Calculated properties

At the r2SCANh level, La7SnTa7MoO32 (space group P1) shows a magnetization M of 0.00 μB/atom.

According to r2SCAN+rVV10, rhombohedral RbSiH$_{2}$F$_{3}$ (space group R3m) has a magnetization M of 0.00 μB/atom.

According to r2SCAN, orthorhombic La$_{2}$Ni$_{2}$Cu (space group Cmcm) has a magnetization M of 0.00 μB/atom.

At the r2SCAN+U level, monoclinic Sr$_{2}$CeIrO$_{6}$ (space group P2$_{1}$/c) shows a magnetization M of 0.10 μB/atom.

According to r2SCAN, hexagonal V$_{3}$Mo$_{2}$B$_{12}$ (space group P6/mmm) has a magnetization M of 0.00 μB/atom.

According to r2SCAN, monoclinic sodium bismuth sulfide (space group C2/c) has a magnetization M of 0.00 μB/atom.

According to r2SCAN+rVV10, orthorhombic NaSr$_{4}$CuSb$_{2}$Te$_{2}$ (space group Pmmn) has a magnetization M of 0.00 μB/atom.

According to r2SCAN, monoclinic Mg$_{4}$HfO$_{6}$ (space group C2) has a magnetization M of 0.00 μB/atom.

At the r2SCAN level, trigonal InZr$_{2}$CS$_{2}$ (space group P$\bar{3}$m1) shows a magnetization M of 0.00 μB/atom.

At the PBEsol level, Zr3Os3SiP2 (space group P-62m) shows a magnetization M of 0.00 μB/atom.

At the r2SCAN+U level, Cr5O12 (space group P213) shows a magnetization M of 0.00 μB/atom.

At the r2SCAN level, cubic Pt$_{63}$Bi (space group Fm$\bar{3}$m) (remark: the magnetic order is undecided) shows a magnetization M of 0.20 μB/atom.

At the r2SCAN+rVV10 level, trigonal BaCaTe$_{2}$ (space group P$\bar{3}$m1) shows a magnetization M of 0.00 μB/atom.

At the r2SCAN+rVV10 level, CsCdSb (space group P4/nmm) shows a magnetization M of 0.00 μB/atom.

At the r2SCANh level, triclinic Al$_{7}$TiV$_{7}$BO$_{28}$ (space group P1) (remark: the magnetic order is undecided) shows a magnetization M of 0.16 μB/atom.

At the r2SCAN level, orthorhombic Cs$_{3}$SnF$_{5}$ (space group Ibam) shows a magnetization M of 0.00 μB/atom.